1. Tl4HgF4 [I4/m]: r2SCAN+rVV10 F 2p orbital occupancy per atom 5.6, F 2p-band center vs. VBM (occupied states) -3.27 eV
2. Sr2BiGeSe5 [Cmc2_1]: r2SCAN+rVV10 Se 4p orbital occupancy per atom 4.8, centre of gravity of the occupied Se 4p states with respect to the Fermi energy -3.43 eV
3. Hf2FeCo2IrAl2 [P-4m2]: r2SCAN Hf 5d orbital occupancy per atom 3.2, centre of gravity of the occupied Hf 5d states with respect to the Fermi energy -2.80 eV, Fe 3d orbital occupancy per atom 7.0, centre of gravity of the occupied Fe 3d states with respect to the Fermi energy -1.34 eV, Co 3d orbital occupancy per atom 7.9, centre of gravity of the occupied Co 3d states with respect to the Fermi energy -1.95 eV
4. CaBi2InO6 [R3]: r2SCAN In 5p orbital occupancy per atom 0.7, In 5p-band center vs. VBM (occupied states) -3.98 eV, O 2p orbital occupancy per atom 5.0, O 2p-band center vs. VBM (occupied states) -3.00 eV
5. La5Ru2In [I4/mcm]: r2SCAN La 5d orbital occupancy per atom 2.1, centre of gravity of the occupied La 5d states with respect to the Fermi energy -1.83 eV, La 4f orbital occupancy per atom 0.2, centre of gravity of the occupied La 4f states with respect to the Fermi energy -1.49 eV, Ru 4d orbital occupancy per atom 7.4, centre of gravity of the occupied Ru 4d states with respect to the Fermi energy -2.02 eV
6. Ba5Ge2Si [I4/mcm]: r2SCAN Ba 5p orbital occupancy per atom 6.0, centre of gravity of the occupied Ba 5p states with respect to the Fermi energy -14.24 eV, Ge 4s orbital occupancy per atom 1.7, centre of gravity of the occupied Ge 4s states with respect to the Fermi energy -7.67 eV, Ge 4p orbital occupancy per atom 4.0, centre of gravity of the occupied Ge 4p states with respect to the Fermi energy -1.48 eV
7. C12H12CoN4O4 [C2/c]: r2SCAN+rVV10 Co 3d orbital occupancy per atom 7.2, Co 3d-band center vs. VBM (occupied states) -1.83 eV, C 2p orbital occupancy per atom 2.5, C 2p-band center vs. VBM (occupied states) -5.90 eV, O 2p orbital occupancy per atom 4.6, O 2p-band center vs. VBM (occupied states) -5.01 eV
8. TlSO3Cl [R-3m]: r2SCAN Tl 6s orbital occupancy per atom 2.0, Tl 6s-band center vs. VBM (occupied states) -1.87 eV, Tl 6p orbital occupancy per atom 0.4, Tl 6p-band center vs. VBM (occupied states) -3.03 eV, S 3p orbital occupancy per atom 1.5, S 3p-band center vs. VBM (occupied states) -5.77 eV
9. Rh2CrSn [P4/mmm]: r2SCAN Sn 5p orbital occupancy per atom 2.6, centre of gravity of the occupied Sn 5p states with respect to the Fermi energy -4.37 eV
10. Sr2AgZn4Sn3 [P-4m2]: r2SCAN Sn 5p orbital occupancy per atom 4.0, centre of gravity of the occupied Sn 5p states with respect to the Fermi energy -2.66 eV
11. CsKBa2I6 [R3]: r2SCAN+rVV10 I 5p orbital occupancy per atom 5.8, I 5p-band center vs. VBM (occupied states) -0.64 eV
12. La6N3S4Br [Pnma]: r2SCAN S 3p orbital occupancy per atom 4.7, S 3p-band center vs. VBM (occupied states) -2.05 eV, Br 4p orbital occupancy per atom 5.3, Br 4p-band center vs. VBM (occupied states) -3.37 eV
13. Ag3Au7Sn2 [P2/m]: r2SCAN Sn 5p orbital occupancy per atom 2.8, centre of gravity of the occupied Sn 5p states with respect to the Fermi energy -3.62 eV
14. Ba4B11O20F [Cmc21]: r2SCAN F 2p orbital occupancy per atom 5.8, F 2p-band center vs. VBM (occupied states) -2.59 eV
15. Tl3RuO7 [Pbam]: r2SCAN O 2p orbital occupancy per atom 4.8, centre of gravity of the occupied O 2p states with respect to the Fermi energy -3.19 eV
16. La3MnPt8 [R3m]: r2SCAN La 5d orbital occupancy per atom 2.2, centre of gravity of the occupied La 5d states with respect to the Fermi energy -3.35 eV, La 4f orbital occupancy per atom 0.2, centre of gravity of the occupied La 4f states with respect to the Fermi energy -2.55 eV, Mn 3d orbital occupancy per atom 5.3, centre of gravity of the occupied Mn 3d states with respect to the Fermi energy -4.01 eV
17. Y2CuAgSn2 [Pm]: r2SCAN Sn 5s orbital occupancy per atom 1.4, centre of gravity of the occupied Sn 5s states with respect to the Fermi energy -7.66 eV, Sn 5p orbital occupancy per atom 3.3, centre of gravity of the occupied Sn 5p states with respect to the Fermi energy -2.30 eV
18. Tl2PbNpS4 [P2/m]: r2SCAN+rVV10 Np 6d orbital occupancy per atom 2.3, Np 5f orbital occupancy per atom 3.9, Np 5f-band center vs. VBM (occupied states) -1.36 eV, S 3p orbital occupancy per atom 4.5, S 3p-band center vs. VBM (occupied states) -2.70 eV
19. La6SnAs2Te3 [C2/m]: r2SCAN+rVV10 La 5d orbital occupancy per atom 2.0, La 4f orbital occupancy per atom 0.2, centre of gravity of the occupied La 4f states with respect to the Fermi energy -2.07 eV, Sn 5s orbital occupancy per atom 1.3, centre of gravity of the occupied Sn 5s states with respect to the Fermi energy -6.84 eV, Sn 5p orbital occupancy per atom 3.0
20. Mn3Cr3Ti2O16 [P1]: r2SCAN+U Mn 3d orbital occupancy per atom 4.8, Mn 3d-band center vs. VBM (occupied states) -4.26 eV, Cr 3d orbital occupancy per atom 3.9, Cr 3d-band center vs. VBM (occupied states) -3.14 eV, Ti 3d orbital occupancy per atom 1.8, Ti 3d-band center vs. VBM (occupied states) -3.81 eV
21. Na2CdUCl8 [P2/m]: r2SCAN+U Cd 4d orbital occupancy per atom 10, Cd 4d-band center vs. VBM (occupied states) -7.34 eV, U 6d orbital occupancy per atom 2.1, U 5f orbital occupancy per atom 2.7, U 5f-band center vs. VBM (occupied states) -0.76 eV, Cl 3p orbital occupancy per atom 5.5
22. AuIn3O6 [P-1]: r2SCAN O 2p orbital occupancy per atom 4.9, O 2p-band center vs. VBM (occupied states) -2.54 eV
23. La6As3TeSe2 [C2/m]: r2SCAN+rVV10 La 5d orbital occupancy per atom 2.0, La 4f orbital occupancy per atom 0.2, centre of gravity of the occupied La 4f states with respect to the Fermi energy -2.31 eV, As 4s orbital occupancy per atom 1.5, centre of gravity of the occupied As 4s states with respect to the Fermi energy -10.59 eV, As 4p orbital occupancy per atom 3.7
24. C6H8GdNO9S [P-1]: r2SCAN+rVV10 S 3p orbital occupancy per atom 1.2, S 3p-band center vs. VBM (occupied states) -6.34 eV
25. RbIr(PO4)2 [R-3]: r2SCAN Rb 4p orbital occupancy per atom 6.0, centre of gravity of the occupied Rb 4p states with respect to the Fermi energy -8.62 eV, Ir 5d orbital occupancy per atom 6.4, centre of gravity of the occupied Ir 5d states with respect to the Fermi energy -4.22 eV, P 3p orbital occupancy per atom 1.1, centre of gravity of the occupied P 3p states with respect to the Fermi energy -5.90 eV
26. Y3Al2Si2 [Immm]: r2SCAN Y 4d orbital occupancy per atom 2.1, centre of gravity of the occupied Y 4d states with respect to the Fermi energy -1.87 eV, Al 3p orbital occupancy per atom 2.3, centre of gravity of the occupied Al 3p states with respect to the Fermi energy -3.05 eV, Si 3p orbital occupancy per atom 3.1, centre of gravity of the occupied Si 3p states with respect to the Fermi energy -2.64 eV
27. NiCuSn2 [P2_1/m]: r2SCAN Ni 3d orbital occupancy per atom 9.0, centre of gravity of the occupied Ni 3d states with respect to the Fermi energy -1.88 eV, Cu 3d orbital occupancy per atom 9.7, centre of gravity of the occupied Cu 3d states with respect to the Fermi energy -3.47 eV, Sn 5s orbital occupancy per atom 1.6, centre of gravity of the occupied Sn 5s states with respect to the Fermi energy -7.27 eV
28. La2Pt3Au4 [Fmmm]: r2SCAN La 5d orbital occupancy per atom 2.2, centre of gravity of the occupied La 5d states with respect to the Fermi energy -3.45 eV, La 4f orbital occupancy per atom 0.2, centre of gravity of the occupied La 4f states with respect to the Fermi energy -2.79 eV, Pt 5d orbital occupancy per atom 9.0, centre of gravity of the occupied Pt 5d states with respect to the Fermi energy -3.27 eV
29. PtAl6Si2 [P-62m]: r2SCAN Pt 5d orbital occupancy per atom 9.0, centre of gravity of the occupied Pt 5d states with respect to the Fermi energy -5.39 eV, Al 3p orbital occupancy per atom 1.9, centre of gravity of the occupied Al 3p states with respect to the Fermi energy -5.20 eV, Si 3p orbital occupancy per atom 3.1, centre of gravity of the occupied Si 3p states with respect to the Fermi energy -4.14 eV
30. KZn(BH4)3 [R3]: r2SCAN K 3p orbital occupancy per atom 6.0, K 3p-band center vs. VBM (occupied states) -11.31 eV, Zn 3d orbital occupancy per atom 10, Zn 3d-band center vs. VBM (occupied states) -4.58 eV, B 2p orbital occupancy per atom 2.9, B 2p-band center vs. VBM (occupied states) -1.09 eV
31. Ag2AuAl [C2/m]: r2SCAN Ag 4d orbital occupancy per atom 9.8, centre of gravity of the occupied Ag 4d states with respect to the Fermi energy -5.27 eV, Au 5d orbital occupancy per atom 9.7, centre of gravity of the occupied Au 5d states with respect to the Fermi energy -5.05 eV, Al 3p orbital occupancy per atom 2.6, centre of gravity of the occupied Al 3p states with respect to the Fermi energy -4.03 eV
32. Ni6InTe2 [I4mm]: r2SCAN Ni 3d orbital occupancy per atom 8.9, centre of gravity of the occupied Ni 3d states with respect to the Fermi energy -1.77 eV, In 5s orbital occupancy per atom 1.3, centre of gravity of the occupied In 5s states with respect to the Fermi energy -6.82 eV, In 5p orbital occupancy per atom 2.6, centre of gravity of the occupied In 5p states with respect to the Fermi energy -3.84 eV